{"formula": "MgBeSn2As4", "sg": "I-4", "case": "(001) surface, ending in half a plane of As over MgSn, from the bulk band edges", "xc": "r2SCAN+rVV10", "ionisation energy [eV]": 5.2}
{"formula": "Al2 Ba3 F12", "sg": "Pnnm", "case": "Al self-interstitial", "xc": "DFT-HSE06", "charge-state transition level (-/0) referenced to the VBM [eV]": 7.69, "charge-state transition level (-/0) under the CBM [eV]": 1.53, "charge-state transition level (3-/-) referenced to the VBM [eV]": 8.00, "charge-state transition level (3-/-) under the CBM [eV]": 1.22}
{"formula": "BaGeO3", "sg": "P212121", "case": "interstitial Ba", "xc": "DFT-HSE06", "remark": "further charges may be stable", "charge-state transition level (+/2+) referenced to the VBM [eV]": 4.81, "charge-state transition level (+/2+) under the CBM [eV]": 0.68}
{"formula": "Ni7 Pt1(100) surface", "sg": "Fm-3m", "case": "top layer 4 Ni, then Ni3Pt", "xc": "DFT-r2SCAN", "electron work function [eV]": 4.9}
{"formula": "Al7 Au3 Nd1(10-11) surface", "sg": "R-3c", "case": "top layer a half-occupied layer of AuAl, then Al, Al, AuAl and Nd", "xc": "DFT-r2SCAN", "electron work function [eV]": 4.1}
{"formula": "Bi2AsS2", "sg": "C2/m", "case": "interstitial H", "xc": "r2SCAN+rVV10 with HSE06 band edges", "charge-state transition level (0/+) referenced to the VBM [eV]": 0.67, "charge-state transition level (0/+) under the CBM [eV]": 0.00}
{"formula": "Sn3GeO8", "sg": "Immm", "case": "Ge vacancy", "xc": "r2SCAN with HSE06 band edges", "remark": "further charges may be stable", "ZPL position for electron capture by a center of charge +1 [eV]": 1.63, "lattice relaxation energy for electron capture by the +1 charge state [eV]": 0.68, "average phonon energy ⟨ħω⟩ for electron trapping at a defect of charge +1 [meV]": 62, "S (Huang–Rhys, lower bound) for e⁻ capture at q = +1": 11.0, "classical CC-diagram barrier to nonradiative electron trapping by a defect of charge +1 [eV]": 0.34, "luminescence peak if a centre of charge +1 captures an electron radiatively [eV]": 0.95}
{"formula": "C1 F2 La2(0001) surface", "sg": "P-3m1", "case": "top layer F, then La, from the bulk band edges", "xc": "DFT-r2SCAN", "ionisation energy [eV]": 3.4}
{"formula": "TiFeIrAl", "sg": "F-43m", "case": "Al vacancy, in the growth that favours it most", "xc": "r2SCAN with HSE06 band edges", "formation energy (EF = Eg/2) [eV]": 2.65}
{"formula": "2H-molybdenum sulfide selenide", "sg": "P63mc", "case": "antisite Se on the S sublattice, at the allowed chemical potentials that minimize its formation energy", "xc": "r2SCAN+rVV10 with HSE06 band edges", "defect formation energy at the valence band maximum (q = 0) [eV]": -0.03}
{"formula": "β-sodium gallate", "case": "Si replacing Ga", "xc": "DFT-HSE06", "charge-state transition level (0/+) referenced to the VBM [eV]": 4.53, "charge-state transition level (0/+) under the CBM [eV]": 0.13}
{"formula": "FePdSe4", "sg": "C2/m", "xc": "r2SCAN+rVV10", "computed monolayer bandgap Eg [eV]": 0.00}
{"formula": "Mg3 Se1 Te2", "sg": "Cc", "case": "Te monovacancy, at (0.39, 0.25, 0.64) on Wyckoff site 4a, growth optimized to form this defect", "xc": "r2SCAN+rVV10 with HSE06 band edges", "remark": "further charges may be stable", "formation energy (EF = Eg/2) [eV]": 1.86}
{"formula": "Y2O3", "case": "Al migration by the vacancy mechanism, bixbyite, on Y's site, paired with a vacancy of Y, charge -3", "xc": "DFT-r2SCAN", "remark": "this method missed its lab check", "3D migration barrier [eV]": 2.20}
{"formula": "Ag1 Ga1 S1 Te1(011) surface", "sg": "I212121", "case": "top layer S, then Ga, from the bulk band edges", "xc": "DFT-HSE06", "ionisation energy [eV]": 6.0}
{"formula": "Ca1 F5 In1", "sg": "C2/c", "case": "interstitial H", "xc": "DFT-HSE06", "charge-state transition level (-/+) referenced to the VBM [eV]": 5.70, "charge-state transition level (-/+) under the CBM [eV]": 1.67}
{"formula": "P1 Ti3(001) surface", "sg": "P42/n", "case": "top layer Ti (out of TiP), then P (out of TiP) and Ti", "xc": "DFT-r2SCAN", "tensile surface stress τ averaged over in-plane directions [N/m]": 1.0}
{"formula": "Mo1 O6 Sr3", "sg": "P21/c", "case": "Pm replacing Sr, Wyckoff site 2a, x = 0, y = 0, z = 0", "xc": "r2SCAN with HSE06 band edges", "remark": "further charges may be stable; 4f levels left out", "charge-state transition level (0/+) referenced to the VBM [eV]": 3.05, "charge-state transition level (0/+) under the CBM [eV]": 0.65}
{"formula": "CsOH·2H2O", "sg": "Pca21", "case": "(110) surface, ending in 2 H (out of OH2) over O2H2 (out of O2H4), half a plane of H, 2 H (out of O2H4), O (out of OH2) and OH, from the bulk band edges", "xc": "DFT-r2SCAN", "electron affinity [eV]": 0.6}
{"formula": "baddeleyite-type hafnia", "case": "Sc replacing Hf", "xc": "DFT-HSE06", "remark": "shallow levels aren't counted", "most negative thermodynamically stable charge state [e]": -1}
{"formula": "monoclinic arsenic tritelluride(100) surface", "case": "top layer Te, then As", "xc": "r2SCAN+rVV10", "tensile surface stress τ averaged over in-plane directions [N/m]": 0.0}
{"formula": "MgPdPt2O6", "sg": "Cmmm", "case": "Pt vacancy", "xc": "r2SCAN with HSE06 band edges", "E_ZPL (hole capture, initial charge -3) [eV]": 1.43, "E_rel (h⁺ capture at q = -3) [eV]": 0.11, "free-to-bound emission peak (radiative hole capture, initial q = -3) [eV]": 1.32, "FWHM at 300 K of the luminescence from hole capture by a centre of charge -3 [eV]": 0.18}
{"formula": "4H-silicon carbide", "case": "complex of B replacing C and the C self-interstitial", "xc": "DFT-HSE06", "remark": "B_C–C_i(+1) has rearranged away from the named sites", "charge-state transition level (-/+) referenced to the VBM [eV]": 2.64, "charge-state transition level (-/+) under the CBM [eV]": 0.50}
{"formula": "Cd(CH4N2S)2(SCN)2·2H2O", "sg": "P-1", "case": "N vacancy, site 2i at 0.31 0.15 0.08", "xc": "r2SCAN+rVV10 with HSE06 band edges", "charge-state transition level (3-/2-) referenced to the VBM [eV]": 3.68, "charge-state transition level (3-/2-) under the CBM [eV]": 1.05}